{"formula": "C10H4Cl2N4S4", "sg": "P21/c, monoclinic", "xc": "HSE06+D3", "calculated energy gap [eV]": 2.3}
{"formula": "Ni2Mo", "sg": "P63/mmc, hexagonal", "xc": "SevenNet-0 (machine-learned potential)", "ΔHf [eV per atom]": -0.1}
{"formula": "C4H6O2", "sg": "Fdd2, orthorhombic", "case": "at 8 GPa", "xc": "HSE06+D3", "remark": "doubtful", "hole effective mass (harmonic mean over directions) [m0]": 1.677}
{"formula": "Pd4CuIn", "sg": "C2/m", "xc": "PBEsol+DMFT", "long-time d-shell moment in the paramagnet (maximum over sites) [μ_B]": 0.019, "largest unscreened (instantaneous) d-shell local moment [μ_B]": 0.641, "effective mass enhancement": 1.035}
{"formula": "C18H22P2O4", "sg": "P-1, triclinic", "xc": "SevenNet-0+D3(BJ) (machine-learned potential)", "ΔHf [eV per atom]": -0.3}
{"formula": "Mg2AgO6I", "sg": "R3, rhombohedral", "case": "R3 chemical order, 88% hetero-pairs", "xc": "vdW-DF-cx", "remark": "doubtful: it includes the strain energy of another functional's geometry", "E − E(R3 order, 100% unlike pairs) [meV/atom]": 11.74}
{"formula": "MnCo2Sn", "sg": "Fm-3m", "case": "+2% uniaxial strain along [110]", "xc": "PBEsol+DMFT", "long-time d-shell moment in the paramagnet (maximum over sites) [μ_B]": 3.518, "largest unscreened (instantaneous) d-shell local moment [μ_B]": 3.675}
{"formula": "RbAlF4 (rubidium tetrafluoroaluminate)", "sg": "P4/mbm, tetragonal", "xc": "GGA-PBEsol", "mean high-frequency relative permittivity": 2.105, "directionally averaged long-wavelength refractive index": 1.451, "birefringence (ne − no)": -0.013}